[vdW-DF2] La3AgN (space group Cmcm), neutral N interstitial, 30-atom cell, from the pure elements (remark: doubtful: it includes the strain energy of another functional's geometry): defect formation energy = -1.56 eV
[hybrid DFT (HSE06)] CaMg6Cu6 (space group C2/m), neutral Cu vacancy (site 1 of 2), 26-atom cell, from the pure elements (remark: doubtful: it includes the strain energy of another functional's geometry): defect formation energy = 1.01 eV
[PET-OMat-S (machine-learned potential)] Zr2WMoC4 (space group P2/m), neutral Zr-on-W antisite, 32-atom cell, from the pure elements: defect formation energy = -1.71 eV
[hybrid DFT (HSE06)] As1 Pd8 Zn2 (space group No. 71), neutral Zn antisite on the Pd site (Zn_Pd) (next to 8 Pd and 4 Zn), 33-atom cell, from the pure elements (remark: doubtful: it includes the strain energy of another functional's geometry): defect formation energy = -0.74 eV
[DFT (r2SCAN)] ordered Mg0.5Zn1.5SiO4 (space group No. 44), neutral O vacancy (V_O) (next to 1 Mg, 2 Si and 1 Zn), 28-atom cell, from the pure elements: defect formation energy = 6.10 eV
[DFT (PBEsol)] Au14 Ge1 Mn1 (space group No. 38), neutral Mn antisite on the Au site (Mn_Au) (site 6 of 7), 32-atom cell, from the pure elements: defect formation energy = -0.08 eV
[PET-MAD-S 1.6 (machine-learned potential)] As1 In6 Sb5 (space group No. 5), neutral Sb vacancy (V_Sb) (site 3 of 5), 36-atom cell, from the pure elements: defect formation energy = 2.43 eV
[DFT (PBEsol)] ScZnGaAl (space group Pmmm), neutral Al-on-Ga antisite, 32-atom cell, from the pure elements: defect formation energy = 0.18 eV
[r²SCAN+rVV10] Co3 Si2 Zr1 (space group No. 12), neutral H interstitial (H_i), 36-atom cell, from the pure elements (remark: doubtful: it includes the strain energy of another functional's geometry): defect formation energy = -0.10 eV
[PET-OMat-S (machine-learned potential)] B5 Cu3 Pt9 (space group No. 189), neutral Cu vacancy (V_Cu), 34-atom cell, from the pure elements: defect formation energy = 0.57 eV
[DFT (r2SCAN)] Ti2WCu (space group P4/mmm), neutral Cu vacancy, 32-atom cell, from the pure elements: defect formation energy = 1.54 eV
[rVV10] MnCl4 (manganese tetrachloride) (space group No. 15), neutral Mn vacancy (V_Mn), 30-atom cell, Mn-rich: defect formation energy = 5.66 eV
[hybrid DFT (HSE06)] BaVSnF6 (space group P1), neutral F vacancy (site 6 of 6), 27-atom cell, from the pure elements (remark: doubtful: it includes the strain energy of another functional's geometry): defect formation energy = 5.66 eV
[hybrid DFT (HSE06)] Mg1 S5 Se1 Zn5 (space group No. 8), neutral S vacancy (V_S) (site 4 of 5), 36-atom cell, from the pure elements (remark: doubtful: it includes the strain energy of another functional's geometry): defect formation energy = 3.97 eV
[BEEF-vdW] ordered TaAs0.4P0.6 (space group No. 187), neutral P antisite on the As site (P_As), 30-atom cell, from the pure elements (remark: doubtful: it includes the strain energy of another functional's geometry): defect formation energy = -0.84 eV
[r²SCAN+SOC] ordered Y2AgIn0.5Ga0.5 (space group No. 166), neutral Y vacancy (V_Y) (14-fold site), 32-atom cell, from the pure elements (remark: doubtful: it includes the strain energy of another functional's geometry): defect formation energy = 1.94 eV
[PBEsol+D3(BJ)] Cd2 Cs2 Po2 S1 (space group No. 12), neutral Cd vacancy (V_Cd), 28-atom cell, from the pure elements (remark: doubtful: it includes the strain energy of another functional's geometry): defect formation energy = 2.31 eV
[DFT (PBEsol)] Cl4 Cr1 Li2 (space group No. 15), neutral O interstitial (O_i), 28-atom cell, from the pure elements (remark: not the ground state): defect formation energy = -1.16 eV
[hybrid DFT (HSE06)] KAgO2 (space group Pmmm), neutral O vacancy, 32-atom cell, from the pure elements (remark: doubtful: it includes the strain energy of another functional's geometry): defect formation energy = 1.27 eV
[PET-MAD-S 1.6 (machine-learned potential)] Ir3Pt (space group P4/mmm), neutral Ir vacancy (next to 12 Ir), 48-atom cell, Ir-rich: defect formation energy = 1.60 eV
[PET-OMat-S (machine-learned potential)] Co4NiCu3 (space group R-3m), neutral Co vacancy (next to 6 Co and 6 Cu), 32-atom cell, from the pure elements: defect formation energy = 1.27 eV
[hybrid DFT (HSE06)] NbMo3Se6Te2 (space group P3m1), neutral Te vacancy (site 2 of 2), 36-atom cell, from the pure elements (remark: doubtful: it includes the strain energy of another functional's geometry): defect formation energy = 2.52 eV
[DFT (r2SCAN)] Mo2C (dimolybdenum carbide) (space group No. 58), neutral O interstitial (O_i), 24-atom cell, Mo-rich: defect formation energy = -0.61 eV
[hybrid DFT (HSE06)] Cl1 Cu1 I1 O2 Sr2 (space group No. 107), neutral I vacancy (V_I), 35-atom cell, from the pure elements (remark: doubtful: it includes the strain energy of another functional's geometry): defect formation energy = 1.18 eV
[DFT (PBEsol)] Ca2 Pt4 Sc1 Si3 (space group No. 21), neutral O interstitial (O_i), 30-atom cell, from the pure elements: defect formation energy = -3.03 eV
[rVV10] ordered W0.25Mo0.75STe (space group No. 25), neutral Mo vacancy (V_Mo) (next to 2 S), 24-atom cell, from the pure elements: defect formation energy = 3.41 eV
[DFT-LDA] C1 N3 S3 Sc8 (space group No. 166), neutral N self-interstitial (N_i), 30-atom cell, from the pure elements (remark: doubtful: it includes the strain energy of another functional's geometry): defect formation energy = -3.80 eV
[r²SCAN+D3(BJ)-ATM] TaNbW6 (space group Cmmm), neutral Nb vacancy, 32-atom cell, from the pure elements: defect formation energy = 4.91 eV
[OFR2] Ag2 S1 Se3 Si1 Sr1 (space group No. 1), neutral Se vacancy (V_Se) (site 1 of 3), 32-atom cell, from the pure elements (remark: doubtful: it includes the strain energy of another functional's geometry): defect formation energy = 2.06 eV
[DFT (PBEsol)] K2NaInBr4 (space group P2/m), neutral O interstitial, 32-atom cell, from the pure elements: defect formation energy = -0.42 eV
[DFT (r2SCAN)] S2 Se6 Ta1 W3 (space group No. 25), neutral W antisite on the S site (W_S), 24-atom cell, from the pure elements (remark: doubtful: it includes the strain energy of another functional's geometry): defect formation energy = 4.92 eV
[DFT (PBEsol)] ordered CsCl0.75Br0.25 (space group No. 221), neutral Br antisite on the Cl site (Br_Cl), 32-atom cell, from the pure elements: defect formation energy = 0.24 eV